Calculated properties

| Formula | Space group | Case | Theory | Remark | Static dielectric constant κ | observed |
|---|---|---|---|---|---|---|
| 4H-carborundum | - | pressure: 3 GPa | GGA-PBEsol | - | 10.5 | SiC (4H, P63mc): static permittivity = 10 (298 K, undoped) |
| AlGaMgSe₄ | I4̄, No. 82 | pressure: 4 GPa | GGA-PBEsol | - | 9.2 | - |
| anhydrous magnesium sulfate | Cmcm, No. 63 | - | GGA-PBEsol | - | 6.7 | MgSO4 (phase not stated): static permittivity = 8.2 (at 1.6 MHz) |
| NaSnP | P63mc | - | GGA-PBE | doubtful | 16.1 | - |
| Al2PAs | R3m | -1.5% biaxial strain in the (0001) plane | GGA-PBEsol | - | 10.9 | - |
| GeSnO4 | Cmmm | - | LDA | doubtful | 12.9 | - |
| AlCuO₆Ti₂ | R3, No. 146 | -1.2% isotropic strain within the (0001) plane | r²SCAN | doubtful | 24.9 | - |
| BiKLi₆O₆ | R3̄m, No. 166 | +0.5% uniaxial strain parallel to [11̄00] | GGA-PBE | - | 10.8 | - |